DFT results

formula	space group	system	functional	remark	result	measured
Mn$_3$Si	No. 223	keeping the Mo$_3$Si lattice	r2SCAN	-	electronic DOS in a window of about ±0.2 eV centered on the Fermi energy 0.657 states/eV per atom; spin polarization near the Fermi level -50.00 %; maximum local spin moment 3.673 μ_B	unstrained Mn3Si (DO3, Fm-3m): ordered moment = 1.7 μB (for Mn, B site, neutron diffraction)
InGa$_3$Al$_2$N$_6$	No. 8	-	PBEsol	-	directionally averaged hole effective mass (harmonic mean) 0.472 m₀; Hill shear modulus 94.99 GPa; Hill Young's modulus E$_H$ 242.5 GPa; Poisson's ratio from the Hill-averaged bulk and shear moduli 0.277; H$_V$ (empirical estimate) 14.34 GPa	-
Al3As2Sb	Imm2	+4.5% biaxial strain in the (010) plane	HSE06	-	calculated E$_g$ 1.49 eV	-
V$_3$Mo$_2$	No. 166	-	TM	-	volume 14.1 Å^3/atom	-
MgCu$_2$SiS$_3$Se	No. 8	-	HISS+SOC	-	bulk elastic modulus 74 GPa	-
YSH	P-6m2	-	HSE06	-	calculated E$_g$ 2.50 eV	-
TiPtAl	No. 194	-	r2SCAN	without LO-TO splitting	highest Γ-point phonon frequency 343 cm^-1	-
Mg$_2$HgZnTe$_4$	No. 25	keeping the Cd$_2$HgZnTe$_4$ lattice	HSE06	without LO-TO splitting	highest Γ-point phonon frequency 254 cm^-1	-
CaNa$_2$SiSTe$_3$	No. 8	-	PET-OMat-S (machine-learned potential)	-	volume 29.1 Å^3/atom	-
Pd$_4$S$_3$O	No. 121	-	PET-OMAD-S (machine-learned potential)	-	Hill shear modulus 20.17 GPa; Hill Young's modulus E$_H$ 57.09 GPa; highest Γ-point phonon frequency of the simulation cell 445.2 cm^-1; formation energy referenced to the P42/mmc phases of PdO and PdS 34.98 meV per atom; Poisson's ratio from the Hill-averaged bulk and shear moduli 0.415; isotropic aggregate V$_P$ 4.542 km/s	-
RhAu$_2$Zn$_4$	No. 139	-	LAK	doubtful: it includes the strain energy of another functional's geometry	formation enthalpy -0.28 eV atom⁻¹	-
MgHg2O3	P3m1	-	PET-OMAD-S (machine-learned potential)	-	min. optical phonon freq. at Γ (imag. as negative) -33.93 cm^-1	-